DFT results

HfTiO$_{4}$ (space group Pnc2), palladium substitutional on titanium (Pd$_\text{Ti}$), 1 out of 4
functional: evGW0@PBEsol
computed widest band gap in the vicinity of the Fermi level: 3.161 eV
computed E$_{LUMO}$ − E$_{HOMO}$: 3.161 eV
measured: HfTiO4 (orthorhombic, Pbcn): optical gap = 3.42 eV (film, annealed, indirect allowed transition, XPS Hf:Ti 0.38:0.62, optical absorption)

Zn$_{5}$HgS$_{6}$ (space group P1)
functional: rVV10
Voigt–Reuss–Hill shear modulus: 30.61 GPa
E$_{Hill}$: 79.32 GPa
largest normal-mode wavenumber at the simulation cell's Brillouin-zone center: 338.6 cm⁻¹
Poisson's ratio (Voigt–Reuss–Hill average): 0.296
aggregate compressional wave velocity V$_{P}$: 4.542 km/s
speed of sound (shear waves, polycrystal): 2.446 km/s

Rb$_{2}$RhF$_{6}$ (space group P$\bar{3}$m1), strontium substitutional on rubidium (Sr$_\text{Rb}$), 1 out of 6
functional: GGA-PBEsol
density of electronic states g(E) within roughly 0.4 eV on either side of the Fermi level: 0.640 states/eV per atom
spin polarisation near the Fermi level: -39.36 %
net μ$_{spin}$ per cell: 2 μB
largest local magnetic moment (spin contribution): 0.406 μB

Ta2WMoSe8 (space group P-6m2), Cl substituting for Se (site 2 of 4), 1 in 32
functional: MACE-MPA-0 (machine-learned potential)
remark: doubtful: it includes the strain energy of another functional's geometry
substitutional energy: 0.55 eV

Pt5PdZn2 (space group Pbam), Hg substituting for Zn, 1 in 8
functional: r2SCAN+D3(BJ)
remark: doubtful: it includes the strain energy of another functional's geometry
substitutional energy: 1.51 eV

Ca2AuGa (space group Fm-3m), (110) surface, 7.6 Å film
functional: HSE
remark: doubtful
density of electronic states g(E) within roughly 0.2 eV on either side of the Fermi level: 0.582 states/eV per atom

(010)-oriented HfNiGe surface (space group Pnma), slab thickness = 5.7 Å
functional: HSE
work function: 4.47 eV

(001)-oriented CaWF$_{6}$ surface (space group Fm$\bar{3}$m), slab thickness = 12.6 Å
functional: GGA-PBEsol
specific surface energy: 0.28 J/m2